LaGa6 [P4/nbm]; r2SCAN; mean atomic volume: 20 Å3/atom